Within HSE06 hybrid DFT, Hg4ZnMgTe6 (space group Cm) is found to have a Te-site bond length averaged over the 4 nearest neighbours of 2.805 angstrom.

Al3Fe4Mn (space group P4/mmm) ([001] axis strained by +2%, remaining dimensions unchanged) was studied in DFT (PBEsol), where its maximum spin magnetic moment on a single atom equals 1.862 μB.

Sn2SrRb2S4 (space group C2/m) (+1% biaxial strain parallel to (001)) was studied in DFT (PBEsol), where its electron band mass equals 0.40 mₑ.

Within PBEsol+DMFT, ordered Pd4Te0.5Se0.5 (space group C2) (-1% biaxial strain parallel to (001)) is found to have a largest paramagnetic-state d-shell local moment at long times of 0.040 μB, a largest instantaneous d-electron local moment of 0.707 μB and a quasiparticle mass renormalization of 1.080.

Within DFT (PBEsol), Mg5SSeTe3 (space group R3m) is found to have an electron band mass of 0.21 mₑ.

CuCoO4 (space group I4_1md) (P = 8 GPa) was studied in r2SCAN meta-GGA, where its density of electronic states g(E) within roughly 0.4 eV on either side of the Fermi level equals 0.500 states/eV per atom, its degree of spin polarisation around EF equals -40.87 % and its maximum spin magnetic moment on a single atom equals 0.887 μB.

Ba2InBi5 (space group I4mm) was studied in HSE03+SOC, where its density of electronic states g(E) within roughly 0.2 eV on either side of the Fermi level equals 0.595 states/eV per atom.

Within PBEsol+DMFT, Co5Fe3Mn2 (space group P4/mmm) is found to have a calculated band gap Eg of 0.00 eV.

Within DFT (PBEsol), BiSrCsBr6 (space group P-31c) is found to have an average volume per atom of 43.6 Å³/atom.

BaGe3O4 (space group P-62c) (+1.6% biaxial strain parallel to (10-10)) was studied in mBEEF, where its calculated band gap Eg equals 2.79 eV.

Within PET-MAD-S 1.6+D3(BJ) (machine-learned potential), Al2CuPSe2 (space group I-4m2) (remark: without LO-TO splitting) is found to have a highest optical phonon frequency at Γ of 442 cm-1.

TaNbVO6 (space group P4_2nm) (opposite spins on successive (001) layers) was studied in optPBE-vdW (remark: doubtful: it includes the strain energy of another functional's geometry), where its relative energy vs. FM start equals -6.23 meV per V atom.

β-SnSe (space group Cmcm) was studied in GW (G₀W₀@PBEsol) (remark: doubtful), where its calculated band gap Eg equals 0.40 eV. In experiments on SnSe (orthorhombic distorted rocksalt), the band gap is 0.9 eV.

Within SCAN, In2B2Sb3As (space group P3m1) (remark: doubtful: it includes the strain energy of another functional's geometry) is found to have a ΔEf of 0.30 eV atom⁻¹.

C2Br3N (space group P2_1/c) (P = 1.5 GPa) was studied in rVV10, where its electron band mass equals 1.77 mₑ.

MgB2GeO6 (space group R-3) was studied in BLYP, where its ΔEf equals -2.32 eV atom⁻¹.

Within PET-OMAD-S (machine-learned potential), WAs2 (space group C2/m) is found to have an average volume per atom of 16.7 Å³/atom.

C38H22 (space group P21/c) (at 1 GPa) was studied in r2SCAN+D3(BJ) (remark: doubtful: two programs disagree under rVV10), where its harmonic mean of the directional hole effective masses equals 2.624 mₑ.

PbBiAsS5 (space group P-1) was studied in DFT (PBEsol), where its ΘD (elastic) equals 199.2 K.

Within GAM, GdOCl (space group P4/nmm) (+1.5% uniaxial strain along [001]) is found to have an average volume per atom of 18.6 Å³/atom.

RhK2CsO2 (space group I4/mmm) was studied in HSE06 hybrid DFT, where its net magnetization equals 0.33 Bohr magnetons per atom.

Within DFT (PBEsol), CmPd3 (space group Pm-3m) (-1.5% uniaxial deformation along [110]) is found to have an average volume per atom of 17.0 Å³/atom.

Within DFT-LDA, W3Pt2Ni (space group P4/mmm) is found to have an average volume per atom of 14.0 Å³/atom.

ZrCa2O4 (space group I4/mmm) was studied in LAK, where its ΔEf equals -3.37 eV atom⁻¹.

Within PET-MAD-S 1.6+D3(BJ) (machine-learned potential), CdI2-type silicon disulfide (space group P-3m1) (applied [0001]–[1-100] shear of +2.25%) is found to have a strain energy of 0.327 meV/atom and a shear stress τ of 0.216 GPa.

Within HSE06 hybrid DFT, ZrHfCd2N4 (space group P2/m) (lattice parameters set to Mg2HfZrN4 values) (remark: doubtful) is found to have a harmonic mean of the directional hole effective masses of 0.544 mₑ.

Within PBE+U, Gd3Pd6In2Sn3 (space group Pmmn) is found to have an average volume per atom of 21.2 Å³/atom.

scheelite-type BaWO4 (space group I41/a) was studied in HSE06@PBE, where its calculated band gap Eg equals 6.48 eV.

Within DFT-LDA, Ni7Pt (space group P-6m2) is found to have a ΔEf of 0.01 eV atom⁻¹.

ScCsSe2O8 (space group P-3m1) (on the lattice of ScTlSe2O8) was studied in mTASK, where its calculated band gap Eg equals 5.58 eV.

Sn2TiWSe8 (space group C2/m) (+1% biaxial strain parallel to (001)) was studied in DFT (PBEsol), where its average volume per atom equals 25.0 Å³/atom.

Within DFT (PBEsol), Sn5Co2Y4 (space group C2/m) is found to have a ΔEf of -0.67 eV atom⁻¹.